DFT results

the gas-phase reaction Ti(vinyl)Cl3 → TiHCl3 + C2H2
functional: ωB97M(2)//ωB97M-V
remark: not checked against measurements; the saddle lies below the separated products
activation enthalpy at 298 K (one step): 177.0 kJ/mol

gas-phase reaction RhF3 + SiH4 → RhHF2 + SiH3F
functional: PBE0-D3(BJ)//ωB97M-V
remark: not checked against measurements; the reactants first form a complex; oxidative addition wasn't searched
activation enthalpy at 298 K (one step, from separated reactants): -58.8 kJ/mol

gas-phase reaction Si(OCH3)3(CH2CH2CH3) + Si(NH2)4 → Si(NH2)3(NHSi(OCH3)2(CH2CH2CH3)) + CH3OH, second reactant: a molecular model of an amino group; surface modeled: silicon nitride
functional: PW6B95-D3(BJ)//ωB97X-D3(BJ)
remark: not checked against measurements
activation enthalpy at 298 K (from separated reactants, singlet path): 103.6 kJ/mol

gas-phase abstraction TiCpCl3 + CH3 → TiCpCl2 + CH3Cl
functional: ωB97M-V//ωB97X-D3(BJ)
remark: this method missed its lab check on activation energies
activation enthalpy at 298 K (from separated reactants, doublet path): 43.7 kJ/mol

gas-phase silylation reaction MoO<sub>2</sub>Cl<sub>2</sub> + SiHCl<sub>3</sub> → MoO<sub>2</sub>(SiCl<sub>3</sub>)Cl + HCl
functional: CCSD(T)//ωB97X-D3(BJ)
remark: not checked against measurements; its basis overbinds saddles with such heavy atoms, so the barrier is probably too low
activation enthalpy at 298 K (from separated reactants, singlet path): 173.5 kJ/mol

gas-phase reaction Sb(OMe)3 + NH3 → Sb(NH2)(OMe)2 + MeOH
functional: ωB97M(2)//PBE0-D3(BJ)
remark: not checked against measurements; the barrier from the reactants' complex may be much higher
activation enthalpy at 298 K (one step, from separated reactants): 55.5 kJ/mol

the gas-phase silylation MoO2Br2 + SiH4 → MoO2(SiH3)Br + HBr
functional: r2SCAN-D4//ωB97X-D3(BJ)
remark: not checked against measurements
activation enthalpy at 298 K (from separated reactants, singlet path): 154.3 kJ/mol

gas-phase reaction HCl + cyclo[CH2SiH2CH2SiH2] → CH3SiH2CH2SiH2Cl, second reactant: a molecular model of a carbosilane ring of two Si; surface modeled: a low-k organosilicate
functional: PW6B95-D3(BJ)//ωB97X-D3(BJ)
remark: not checked against measurements
activation enthalpy at 298 K (from separated reactants, singlet path): 104.5 kJ/mol